Simulation summary

When InGa6N5As2 [R3m, No. 160] is calculated with r2SCAN meta-GGA, the N(E) within ~0.4 eV of E_F is 0.100 states/eV per atom. We ran r2SCAN meta-GGA on Co3AsO8 [R-3m, No. 166] (at 20 GPa) (remark: doubtful: the average over energy may be far from the value at the Fermi level itself, and can even change the other way) and found that its N(E) within ~0.4 eV of E_F is 0.448 states/eV per atom. We ran r2SCAN+D3(BJ) on HfZrV2Se8 [P2/m, No. 10] (at 3 GPa) and found that its N(E) within ~0.4 eV of E_F is 0.391 states/eV per atom, its spin polarization near the Fermi level is 65.56 % and its maximum atom-resolved spin moment is 1.436 μB. When Hf3V2Se9Te [P3m1, No. 156] is calculated with r2SCAN+rVV10, the N(E) within ~0.4 eV of E_F is 0.324 states/eV per atom, the spin polarization near the Fermi level is 69.10 % and the maximum atom-resolved spin moment is 1.484 μB.